First-principles data

formula; space group; functional; remark; result
Ca5Ga2As6; Pbam; r2SCAN meta-GGA; -; total magnetic moment per atom 0.0 Bohr magnetons per atom
MgZn3Te4(102) surface; I-42m; r2SCAN meta-GGA; -; specific surface energy 0.3 J m-2
Pd3Te2(110) surface; Cmcm; RPBE; -; "RPBE adsorption energy of H 0.02 eV; ΔE_ads(OOH) at the RPBE level 4.557 eV; DFT-RPBE adsorption energy of atomic hydrogen minus that of OOH -4.54 eV"
KSr2BiF8; I4/mmm; r2SCAN, at 300 K with vibrations; -; vibrationally corrected r²SCAN volume at 300 K 16.59 Å³/atom
LuTaN2; P63/mmc; r2SCAN meta-GGA; -; "ρ 13.74 g/cm3; formation energy ΔEcp relative to the most competing phases -4 meV per atom; E_coh 7.14 eV atom⁻¹"
PbFeV5O11; Cmc21; r2SCAN+U; -; "ρ 5.92 g/cm3; formation energy ΔEcp relative to the most competing phases 14 meV per atom"
U2CoAl4Ge2; I4/mmm; r2SCAN meta-GGA; -; total magnetic moment per atom 0.0 Bohr magnetons per atom
η-Ta2N3(100) surface; -; r2SCAN meta-GGA; -; DFT-r2SCAN adsorption energy of atomic oxygen -0.589 eV
AgGaTeS; Cc; r2SCAN with spin-orbit coupling; -; r2SCAN+SOC band gap 1.06 eV
Ba24Sr7ZnO32; R3m; r2SCAN0; -; calculated bandgap energy 4.5 eV
Cu2HgSnSe3S(001) surface; Cm; RPBE; relaxed again to a volume 9% larger than its try's; RPBE adsorption energy of H 0.57 eV
ZrSnO3; R-3; r2SCAN+rVV10; -; atomic volume 17 Å³/atom